Crystal; Space group; Theory; Result
Pt-Ni-Al compound PtNiAl2; Fm-3m; GAM; "density of states within about 0.2 eV of the Fermi energy 0.404 states/eV per atom; average v_F 7.711 10⁵ m/s; isotropic shear modulus μ (Hill approximation) 62.94 GPa; modulus of elasticity (Hill average) 167.6 GPa; elastic stiffness c11 196.3 GPa; elastic stiffness c12 149.7 GPa"
Hf-Ir-Cu-Al compound HfIrCuAl; F-43m; DFT-r2SCAN; "unit-cell parameter a 6.252 Å; ρ_calc 12.53 g cm⁻³; ⟨d_NN⟩ 2.707 Å"
CaMg2Sb2; P-3m1; HSE06@PBE; calculated lowest direct bandgap 1.991 eV
Co-Ni-Au compound Co4NiAu; P4/mmm; r2SCAN-L; magnetization M 1.26 Bohr magnetons per atom